DFT results

Q: What does transition-state theory on r²SCAN+rVV10 (no better than guessing on published processes) give for the initial uptake of bis(diethylamino)silane after the inhibitor aniline (100 Pa; a full layer wherever it stays) on bare W(110) vs. a-SiO2 (4.1 OH/nm²) (partial pressure of the precursor: 10 Pa) (remark: this method missed its lab check on sticking probabilities; first steps on ideal surfaces, not a film's selectivity; one patch of a glass that a learned potential made; the reference surface relaxed to a lower form; the slab has a lower form; this approach missed its lab check on selectivity; uptake on W(110) may be too high)?
A: The log10(R_W(110)/R_SiO2) for uptake at 150 °C is 0.3, the log10(R_W(110)/R_SiO2) for uptake at 250 °C is 1.5 and the log10(R_W(110)/R_SiO2) for uptake at 350 °C is 2.6.